DFT results

formula	space group	method	result
NaHfO(AsO4)	C2/c	r²SCAN	hole effective mass along c 0.30 m_0
Fr2KNbTe4	I-42m	r2SCAN+rVV10	valence-band hole effective mass within the ab plane 0.99 m_0; hole effective mass along c 1.7 m_0
Ag₂HfCl₆	P3̄1m	r2SCAN+rVV10	valence-band hole effective mass within the ab plane 2.8 m_0; hole effective mass along c 6.7 m_0
alpha-uranium oxide tetrafluoride	-	r²SCAN	valence-band hole effective mass within the ab plane 37 m_0; hole effective mass along c 26 m_0
Co₂ScSbO₆	R3	r2SCAN+U	valence-band hole effective mass within the ab plane 6.8 m_0; hole effective mass along c 6.6 m_0
PdSiF₆	R3̄	r²SCAN	valence-band hole effective mass within the ab plane 21 m_0; hole effective mass along c 15 m_0
U2V2O11	P21/c	r²SCAN	hole effective mass along the b axis 4.6 m_0; hole effective mass at 5° from the c axis 9.1 m_0; hole effective mass at 5 degrees from the direction perpendicular to the bc plane 27 m_0
BiInTe₃	P2₁/m	r2SCAN+rVV10	hole effective mass along the b axis 0.28 m_0; hole effective mass along the a axis 3.7 m_0; hole effective mass along c 30 m_0
Ba₂CuGaS₄	P2₁/m	r²SCAN	hole effective mass along the b axis 0.61 m_0; hole effective mass at 9° from the c axis 3.9 m_0; hole effective mass at 9 degrees from the direction perpendicular to the bc plane 5.6 m_0
LaAgZnAs₂	P3m1	r²SCAN	valence-band hole effective mass within the ab plane 0.24 m_0; hole effective mass along c 0.65 m_0
RbGa(NH₂)₄	P4/n	r2SCAN+rVV10	valence-band hole effective mass within the ab plane 13 m_0; hole effective mass along c 4.0 m_0
KNaBa₂(BO₃)₂	C2/m	r²SCAN	effective hole mass 9° away from the [101̄] direction 2.3 m_0; hole effective mass along the b axis 3.6 m_0; effective mass of holes at 21° to the ab-plane normal 12 m_0
CuAlSeS	I2₁2₁2₁	r²SCAN	hole effective mass along c 1.1 m_0; hole effective mass along the b axis 1.6 m_0; hole effective mass along the a axis 1.6 m_0
Th₃MoN₆	Cmc2₁	r²SCAN	hole effective mass along c 0.90 m_0; hole effective mass along the b axis 3.4 m_0; hole effective mass along the a axis 14 m_0
SrCaAg₂F₆	P2₁/c	r²SCAN	hole effective mass along the b axis 3.6 m_0; hole effective mass along the a axis 8.9 m_0
RbCeZnSe3	Cmcm	r2SCAN+rVV10	hole effective mass along the a axis 20 m_0